With LDA, we obtain for TiFe2In in P4/mmm (spins 90° spiral) an average DOS within approximately ±0.4 eV of the Fermi level of 1.226 states/eV per atom and a maximum spin magnetic moment on a single atom of 0.367 Bohr magnetons. With r²SCAN, we obtain for CrFe2Ni9 in No. 123 an average DOS within approximately ±0.4 eV of the Fermi level of 0.739 states/eV per atom, a spin polarization near the Fermi level of -5.99 %, a G_VRH of 104.8 GPa, a polycrystalline Young's modulus (Hill) of 267.3 GPa, an elastic modulus C11 of 277.8 GPa and an elastic modulus C12 of 161.0 GPa. With HSE06, we obtain for TiRh4Zn2Ge in No. 123 (P4/mmm order with 33% unlike pairs) an average DOS within approximately ±0.4 eV of the Fermi level of 0.206 states/eV per atom. Calculations on ZrScZn4 in No. 186 (on the lattice of ScAgZn4) with LDA yield an average DOS within approximately ±0.4 eV of the Fermi level of 0.971 states/eV per atom. With HSE06+D3(BJ), we obtain for C12H8N2Te4 in No. 2 (+1% biaxial strain in the (001) plane) an average DOS within approximately ±0.4 eV of the Fermi level of 0.072 states/eV per atom, an energy relative to the unstrained structure of 0.195 meV atom⁻¹ and an average in-plane normal stress (+ tensile, − compressive) of 0.309 GPa. With HISS, we obtain for TaW3S4Se4 in Imm2 (-0.8% biaxial strain in the (010) plane) an average DOS within approximately ±0.4 eV of the Fermi level of 0.207 states/eV per atom. Calculations on Zr4S5Se2Te in No. 156 (at 4 GPa) with HSE06+D3(BJ) (remark: doubtful: the average over energy may be far from the value at the Fermi level itself, and can even change the other way) yield an average DOS within approximately ±0.4 eV of the Fermi level of 0.228 states/eV per atom. With PBEsol, we obtain for PbO2 in No. 62 (+0.75% biaxial strain in the (010) plane) (remark: doubtful: the average over energy may be far from the value at the Fermi level itself, and can even change the other way) an average DOS within approximately ±0.4 eV of the Fermi level of 0.589 states/eV per atom. With PBEsol, we obtain for NiRuAl3 in I4mm an average DOS within approximately ±0.4 eV of the Fermi level of 0.292 states/eV per atom and an energy relative to the ordered Cmmm structure of -44.09 meV atom⁻¹. With r²SCAN, we obtain for LaY5As6 in No. 12 (+2% biaxial strain in the (010) plane, other dimensions held) an average DOS within approximately ±0.4 eV of the Fermi level of 0.079 states/eV per atom, an energy relative to the unstrained structure of 11.59 meV atom⁻¹ and an average in-plane normal stress (+ tensile, − compressive) of 3.537 GPa. With rVV10, we obtain for Mo2Re2S5Te3 in P3m1 an average DOS within approximately ±0.4 eV of the Fermi level of 0.479 states/eV per atom. With r²SCAN, we obtain for HfTi2PdNi3P4 in Pm (at 8 GPa) an average DOS within approximately ±0.4 eV of the Fermi level of 0.321 states/eV per atom. Calculations on BiS in No. 164 (+3.6% shear strain between [1-100] and [0001]) with LDA (remark: doubtful) yield an average DOS within approximately ±0.4 eV of the Fermi level of 0.153 states/eV per atom. Calculations on InB6N4As3 in Imm2 (-1.6% biaxial strain in the (010) plane) with GFN1-xTB (tight binding) yield an average DOS within approximately ±0.4 eV of the Fermi level of 0.069 states/eV per atom. With LDA, we obtain for Fe2Pt3Pd7 in No. 12 (+1.8% shear strain between [010] and [100]) an average DOS within approximately ±0.4 eV of the Fermi level of 1.131 states/eV per atom, a spin polarization near the Fermi level of -23.42 % and a maximum spin magnetic moment on a single atom of 3.135 Bohr magnetons. With r²SCAN, we obtain for MnCo2Al in No. 123 (remark: doubtful: the average over energy may be far from the value at the Fermi level itself, and can even change the other way) an average DOS within approximately ±0.4 eV of the Fermi level of 0.652 states/eV per atom. Calculations on Sc3Ti5N8 in No. 166 (+2% uniaxial strain along [1-100], other dimensions held) with N12 yield an average DOS within approximately ±0.4 eV of the Fermi level of 0.393 states/eV per atom. With SG4, we obtain for CrSn2 in Fddd an average DOS within approximately ±0.4 eV of the Fermi level of 0.818 states/eV per atom. With BLYP, we obtain for Pb3SnHg2Te6 in No. 65 an average DOS within approximately ±0.4 eV of the Fermi level of 0.359 states/eV per atom. With PBEsol, we obtain for Ag4InGa in No. 63 (-0.5% biaxial strain in the (100) plane) an average DOS within approximately ±0.4 eV of the Fermi level of 0.235 states/eV per atom, an energy relative to the unstrained structure of 0.419 meV atom⁻¹ and an average in-plane normal stress (+ tensile, − compressive) of -0.929 GPa. With r²SCAN, we obtain for Ag3ZrSe4 in Pc an average DOS within approximately ±0.4 eV of the Fermi level of 0.382 states/eV per atom. Calculations on V2CoAuNi8 in No. 115 with MVS (remark: doubtful) yield an average DOS within approximately ±0.4 eV of the Fermi level of 1.070 states/eV per atom, a spin polarization near the Fermi level of -50.57 % and a maximum spin magnetic moment on a single atom of 1.992 Bohr magnetons. Calculations on Hf2WTiO8 in C222 with LDA yield an average DOS within approximately ±0.4 eV of the Fermi level of 0.461 states/eV per atom, a spin polarization near the Fermi level of 39.00 % and a maximum spin magnetic moment on a single atom of 0.909 Bohr magnetons. Calculations on URuB4 in No. 65 (+2% uniaxial strain along [001]) with r2SCAN+rVV10 yield an average DOS within approximately ±0.4 eV of the Fermi level of 0.842 states/eV per atom, an energy relative to the unstrained structure of 4.604 meV atom⁻¹ and a σ_uniaxial (tensile > 0) of 7.118 GPa. With MS-B86bl, we obtain for Ir2Co8NiPt in No. 5 an average DOS within approximately ±0.4 eV of the Fermi level of 0.987 states/eV per atom, a spin polarization near the Fermi level of -41.80 % and a maximum spin magnetic moment on a single atom of 1.906 Bohr magnetons. With PBEsol, we obtain for HfZrFe4 in P-3m1 an average DOS within approximately ±0.4 eV of the Fermi level of 1.005 states/eV per atom, a spin polarization near the Fermi level of -9.10 %, a G_VRH of 78.93 GPa, a polycrystalline Young's modulus (Hill) of 204.9 GPa, an elastic modulus C11 of 269.1 GPa and an elastic modulus C12 of 110.8 GPa. Calculations on VNiSi in No. 62 (-1% biaxial strain in the (010) plane) with BLYP yield an average DOS within approximately ±0.4 eV of the Fermi level of 0.800 states/eV per atom. Calculations on Nb4Mo8IrRh3 in No. 8 (+3% biaxial strain in the (001) plane) with optB88-vdW yield an average DOS within approximately ±0.4 eV of the Fermi level of 1.139 states/eV per atom. Calculations on HfZr5C6 in No. 12 (+2.25% biaxial strain in the (100) plane, other dimensions held) with PBEsol yield an average DOS within approximately ±0.4 eV of the Fermi level of 0.165 states/eV per atom, an energy relative to the unstrained structure of 21.16 meV atom⁻¹ and an average in-plane normal stress (+ tensile, − compressive) of 11.95 GPa. With r2SCAN+SOC, we obtain for Ti2V4MoWSi4 in No. 8 an average DOS within approximately ±0.4 eV of the Fermi level of 0.666 states/eV per atom. Calculations on Cu13Co2 in No. 12 with HSE06 yield an average DOS within approximately ±0.4 eV of the Fermi level of 0.238 states/eV per atom, a spin polarization near the Fermi level of -5.27 % and a maximum spin magnetic moment on a single atom of 1.982 Bohr magnetons. Calculations on Pb5Se5Te in No. 12 with r²SCAN yield an average DOS within approximately ±0.4 eV of the Fermi level of 0.567 states/eV per atom.